OH-terminated amorphous InGaZnO4 (6.9 OH/nm²), reaction O-SiH2I* + H2O → O-SiH2(OH)* + HI (co-reactant's ligand exchange; following O-H* + SiH2I2 → O-SiH2I* + HI; the grafted Si is bonded to one O of the surface), slab model with a 1.16 nm² lateral cell by r2SCAN+rVV10 (remark: one patch of a glass that a learned potential made) => Si–O distance for the bond formed in the reaction, in the product 1.67 Å, H–O distance for the bond formed in the reaction, in the product 0.97 Å
(111) surface of silicon with one H atop every top-layer Si atom, etch step (*Si)3SiH + H2O(g) → (*Si)3Si(OH) + H2(g) (H2O replacing H), periodic surface cell, 1.15 nm² in area by r2SCAN+rVV10 => product-state length of the new Si-O bond 1.66 Å
a-Si3N4 surface bearing 4.3 NH2 groups and 4.3 NH groups per nm², reaction NH2* + PhCOOH → C7H5O2* + NH3 (PhCOOH = benzoic acid), 1.16 nm² of surface per supercell by r2SCAN+rVV10 (remark: its edge-sharing tetrahedra may be unusually reactive; one patch of a glass that a learned potential made; the slab has a lower form) => Si-O distance of the bond formed in the reaction, in the product geometry 1.67 Å
hydroxylated (101) face of α-cristobalite (SiO2) bearing 4.9 Q³ silanols per nm², etch step (*O)2Si(OH)2 + H2O(g) + NH3(g) → (*O)Si(OH)3 + *OH + NH3(g) (H2O breaking the Si-O back bond, with NH3 as the proton's relay; once the site has reacted with 1 H2O), simulation box with 1.63 nm² in-plane area by r2SCAN+rVV10 => final-state length of the newly formed Si–O bond 1.64 Å, final-state length of the newly formed O–H bond 0.96 Å
amorphous Si2N2O (1.7 NH2/nm², 3.4 OH/nm², 3.4 NH/nm²), reaction O-H* + SiH3Cl → O-SiH3* + HCl, 1.18 nm² of surface per supercell by r2SCAN+rVV10 (remark: its edge-sharing tetrahedra may be unusually reactive; one patch of a glass that a learned potential made; the slab has a lower form) => Si-O distance of the bond formed in the reaction, in the product geometry 1.62 Å
hydroxylated m-ZrO2(-111), OH_br density = 4.5 nm⁻² (br = bridging), reaction O-H* + SiH2(NEt2)2 → O-SiH2(NEt2)* + HNEt2 (first ligand exchange), slab model with a 1.33 nm² lateral cell by r2SCAN+rVV10 => Si–O distance for the bond formed in the reaction, in the product 1.63 Å
hydroxylated α-Al2O3(0001), with 15.3 bridging OH per nm², reaction O-H* + SiMe3(NEt2) → O-SiMe3* + HNEt2 (first ligand exchange), 1.37 nm² cell by r2SCAN+rVV10 => Si–O distance for the bond formed in the reaction, in the product 1.67 Å
hydroxylated β-Ga2O3(010), with 5.8 terminal OH and 5.8 bridging OH per nm², reaction O-H* + SiMe3(NMe2) → O-SiMe3* + HNMe2 (first ligand exchange), 1.37 nm² cell by r2SCAN+rVV10 => Si–O distance for the bond formed in the reaction, in the product 1.66 Å